DFT results

Compound	Space group	Theory	Result
orthorhombic RhNi5Ge2	Pbam, No. 55	r²SCAN	states at the Fermi level per eV per atom of its element (Ni 3d) 0.72; states at the Fermi level per eV per atom of its element (Rh 4d) 0.50; states at the Fermi level per eV per atom of its element (Ge 4s) 0.003; states at the Fermi level per eV per atom of its element (Ge 4p) 0.064
cubic Ru7U4As6	Im-3m, No. 229	r²SCAN	states at the Fermi level per eV per atom of its element (U 6d) 0.41; states at the Fermi level per eV per atom of its element (U 5f) 0.61; states at the Fermi level per eV per atom of its element (Ru 4d) 0.34; states at the Fermi level per eV per atom of its element (As 4s) 0.025; states at the Fermi level per eV per atom of its element (As 4p) 0.12